Na2W2O7 (space group Cmce), substitutional F impurity at the O site (FO) | the study of a defect in HSE06 (with r²SCAN's lattice and size correction) | HSE06 donor transition level of the dopant below the conduction-band minimum: 2.01 eV | EA − E_VBM of the defect (HSE06): 4.94 eV | depth of the deepest CTL from the closest band edge (HSE06 hybrid functional): 2.01 eV
Zr6CuAu2 (space group Fmmm) | DFT-r2SCAN | rigidity modulus: 46 GPa | modulus of elasticity in tension: 123 GPa
Ni2CuGa (space group I4/mmm) | DFT-r2SCAN | mass per unit volume: 9.20 g/cm3 | energy relative to the most stable decomposition products: -11 meV/atom | cohesive energy: 4.27 eV atom⁻¹ | density of states at the Fermi level: 0.30 per eV per atom
Ti3MoSiB7 (space group Cmcm) | DFT-r2SCAN | volume: 9 Å³/atom
LaIr2B2 (space group Fddd), (110) surface | DFT-r2SCAN | E_vac − EF: 3.8 eV
(COS)(CO2)7(10-17) (space group R3) | r²SCAN+rVV10 | surface energy: 0.1 J/m²
Cu2O (space group Pn-3m), (221) surface | r²SCAN+U+rVV10 | surface energy: 1.1 J/m²
Bi2Ge3O9 (space group P6_3/m) | r²SCAN+rVV10 | bulk modulus B0: 58 GPa
ScHf6Zr3N12 (space group P2/m) | DFT (LDA) | ΔHf: -2.0 eV atom⁻¹
Si2O3Cl2 (space group I-42d) | HSE06 with spin-orbit coupling where it matters, over all directions | electron band mass: 0.52 m₀
TiRe4N3 (space group P-6m2) | DFT-r2SCAN | rigidity modulus: 237 GPa | modulus of elasticity in tension: 590 GPa
Cs2NaLi4SbTe2(100) (space group P4/nmm) | r²SCAN+rVV10 (remark: a learned potential puts a cut that couldn't be used 0.23 J/m² lower) | semi-local DFT electron affinity (EA): 1.93 eV | IE (semilocal DFT): 3.32 eV